Task: estimate the r²SCAN+rVV10 result for TiSe2I2 [P-1, triclinic].
Answer: enthalpy of formation -0.8 eV atom⁻¹

Q: What does r2SCAN give for Sc2CoGa [Fm-3m, cubic]?
A: The enthalpy of formation is -0.5 eV atom⁻¹.

Q: What does r2SCAN give for Ca2InGa6 [P-3m1, trigonal]?
A: The enthalpy of formation is -0.4 eV atom⁻¹.

Q: What does r²SCAN+rVV10 give for C8H12N6O7 [P21]?
A: The enthalpy of formation is -0.3 eV atom⁻¹.

Q: What does r2SCAN give for Ti3Rh4Cu [P4/mmm, tetragonal]?
A: The enthalpy of formation is -0.7 eV atom⁻¹.

Task: estimate the r2SCAN result for Sc4Rh2PtZn [R-3m, rhombohedral].
Answer: enthalpy of formation -1.0 eV atom⁻¹

Q: What does r2SCAN give for ordered Ta0.5Nb0.5Co [P21/m, monoclinic]?
A: The enthalpy of formation is -0.1 eV atom⁻¹.

Q: What does r2SCAN give for BaUO2(PO4)F [P21/c, monoclinic]?
A: The enthalpy of formation is -3.2 eV atom⁻¹.